According to perturbation theory (r2SCAN), ordered GaSb$_{0.8}$P$_{0.2}$ (#82) (temperature: 900, bands: hse06, carriers: holes, doping: 19) has an electronic relative permittivity ε$_{el}$ provided to AMSET of 14.2.

According to r2SCAN, Ga$_{3}$GeCN$_{3}$ (#31) (temperature: 300) has a r2SCAN BTE lattice thermal conductivity along c at 300 K of 131.29 W/(m K).

At the r2SCAN level, a (100)-oriented surface of SiB$_{4}$As$_{3}$ (#215) shows a γ$_{surf}$ of 1.70 J m⁻².

At the r2SCANh level, Hf$_{4}$Rb$_{4}$Ge$_{3}$O$_{16}$ (#160) shows an ε$_{inf}$ of 2.48, a lowest zone-center optical phonon frequency of 26 1/cm and a maximum zone-center phonon frequency with LO-TO splitting of 857 1/cm.

At the r2SCAN level, AuCuZr$_{2}$Hf$_{2}$ (#65) shows a mass density of 11.11 g/cm3, a formation energy ΔE$_{cp}$ relative to the most competing phases of 23 meV per atom, a cohesion energy of 5.52 eV per atom and a N(E$_{F}$) of 0.47 per eV per atom.

At the PBEsol level, LuHfZnGa3Al10 (P4mm) shows a compression modulus of 89 GPa.

According to r2SCAN+U, WBaO$_{4}$ (#14) has a mass density of 7.17 g/cm3 and a formation energy ΔE$_{cp}$ relative to the most competing phases of 30 meV per atom. In experiments on WBaO4 (tetragonal, I41/a), the density is 6.35 g/cm³.

At the derived from AMSET without the carriers' screening of phonons (r2SCAN's bands fitted to HSE06's, with spin-orbit coupling), and from the phonons' Boltzmann equation (r2SCAN+rVV10) level, TaAuAg$_{2}$Te$_{4}$ (#111) (temperature: 300) shows a peak p-type ZT at 600 K with the lattice thermal conductivity scaled from 300 K of 0.73.

According to r2SCAN, GeRe$_{2}$O$_{6}$ (#162) has a shear modulus G of 171 GPa and an E of 431 GPa.

According to r2SCAN+rVV10, SnHfCa$_{2}$N$_{4}$ (#12) has a net magnetic moment μ of 0.00 μ_B/atom.

At the r2SCAN+rVV10 level, TiMgDy$_{2}$O$_{6}$ (#14) (remark: 4f levels left out) shows a calculated electronic band gap of 3.78 eV.

At the PBEsol level, GaTa$_{4}$C$_{4}$ (#87) shows a net magnetic moment μ of 0.00 μ_B/atom.